HfAgZn4 in P4/mmm was studied in HSE12, where its computed band gap equals 0.00 eV.
ilmenite nickel titanate (ε = +4.5% along [1-100], all other strain components zero) was studied in r2SCAN0 (remark: not the ground state), where its computed band gap equals 5.55 eV.
CdZn6S7 in R3m (shear strain of +1.8% between the [11-20] and [0001] directions) was studied in DFT (PBEsol), where its computed band gap equals 1.56 eV.
Within PBEsol+DMFT, molybdenum ditelluride (MoTe2) in P-6m2 ((0001) biaxial strain, ε = +3%) is found to have a computed band gap of 0.67 eV. In experiments on unstrained MoTe2 (2H), the band gap is 1.0 eV (bulk, approximate value).
Cu2ZnHfS4 in I-42m was studied in mTASK, where its computed band gap equals 1.89 eV.
Within r2SCAN meta-GGA, BeCdSe2 in Pmc21 is found to have a computed band gap of 2.06 eV.
Within GFN1-xTB (tight binding), GeSi5C6 in P31m (in the unit cell of SnSi5C6) is found to have a computed band gap of 2.83 eV.
Cd5BeS4Se2 in Pmm2 was studied in HSE06 hybrid DFT, where its computed band gap equals 2.09 eV.
Within HSE06 hybrid DFT, MoFe3Si2 in P4/mmm (+1.6% [001] uniaxial strain) is found to have a computed band gap of 0.00 eV.
Within HISS, TiPtSi in P-62m is found to have a computed band gap of 0.00 eV.
Within HISS+SOC, Na2MgCl4 in Cmmm is found to have a computed band gap of 7.40 eV.
TiRu2NiAl2 in Cmmm was studied in HSE06 hybrid DFT, where its computed band gap equals 0.00 eV.
Within HSE06 hybrid DFT, MgAuAl in F-43m is found to have a computed band gap of 0.00 eV.
Ge2N2O in I4/mmm was studied in HSE06 hybrid DFT (remark: doubtful), where its computed band gap equals 0.55 eV.
LaPtBiO6 in P312 was studied in r2SCAN meta-GGA, where its computed band gap equals 1.61 eV.
Within HSE06 hybrid DFT, RbKCaH4 in I4mm (shear strain of +1.8% between the [001] and [100] directions) is found to have a computed band gap of 4.46 eV.
Within HSE06 hybrid DFT, Zr3SiSe in Cmcm is found to have a computed band gap of 0.00 eV.
Within SCAN, Ti2Mo2Se5Te3 in P3m1 ((0001) biaxial strain, ε = +1%) is found to have a computed band gap of 0.00 eV.
Na2BaSrBi2 in P-4m2 was studied in r2SCAN+D3(BJ), where its computed band gap equals 1.10 eV.
Within r2SCAN+rVV10, RbK2ReO4 in I-4 is found to have a computed band gap of 2.53 eV.
Cd4Hg2S3TeSe2 in Cm ((001) biaxial strain, ε∥ = -3.6%, ε⊥ = 0) was studied in GW (G0W0@r2SCAN), where its computed band gap equals 0.75 eV.
Sb4O2S2TeSe in Cm (-1% [010] uniaxial strain) was studied in HSE06+D3(BJ), where its computed band gap equals 1.18 eV.
Au3InSnBi in R3 (shear strain of +5.4% between the [11-20] and [1-100] directions) was studied in optB88-vdW, where its computed band gap equals 0.00 eV.
Within HSE06 hybrid DFT, CdPtSn2O6 in Cmmm (1.5 GPa) (remark: doubtful) is found to have a computed band gap of 0.27 eV.
Within HSE06 hybrid DFT, Lu3TaO7 in C222_1 (in the unit cell of La3TaO7) is found to have a computed band gap of 4.99 eV.
Within vdW-DF-cx, In2Al5As4P3 in R3m (-1% biaxial strain in the (0001) plane) is found to have a computed band gap of 0.80 eV.
Within HSE06 hybrid DFT, Co2GaGe2 in P-3m1 is found to have a computed band gap of 0.00 eV.
Within r2SCAN meta-GGA, vanadium aluminum carbide (V2AlC) in R-3m (in the unit cell of Ti2AlC) is found to have a computed band gap of 0.00 eV. Experimentally, unstrained V2AlC (MAX phase, P63/mmc) has a band gap of 0 eV (a metal, no gap).
Within rMGGAC, YAgSe2 in P3m1 (in the unit cell of YAgS2) is found to have a computed band gap of 2.07 eV.
Within LDA (VWN), Ti5Rh4Al in P4/mmm is found to have a computed band gap of 0.00 eV.
Ba2AgSbO6 in I4/m was studied in r2SCAN meta-GGA, where its computed band gap equals 1.00 eV.
Within vdW-DF-cx, V2WRh in P4/mmm (in the unit cell of Ti2WRh) is found to have a computed band gap of 0.00 eV.